Simulation summary

| Crystal | Space group | System | Theory | Remark | Result |
|---|---|---|---|---|---|
| titanium disilicide | Fddd | randomly placed interstitial N atoms, defect-to-lattice-site ratio 11.9:100 | GGA-PBEsol | a cell changed shape, which a film might not allow | crystal density 4.08 g/cm^3; (V − V$_{perfect}$)/V$_{perfect}$ at equal number of lattice sites (uncertainty ≥ 0.5 pp) 7.4 % |
| Gd,Ge-codoped t-Hf$_{0.5}$Zr$_{0.5}$O$_{2}$ (P42/nmc) with 12.5% Gd and 6.25% Ge on the cation sublattice and 3.12% of O sites vacant for charge compensation | - | zero pressure, one Hf$_{13}$Zr$_{13}$Gd$_{4}$Ge$_{2}$O$_{62}$ SQS | r2SCAN+rVV10 | the tetragonal cell is distorted, and is tetragonal only on average | crystal density 8.114 g/cm^3; effective IR-active phonon frequency 228 cm-1 |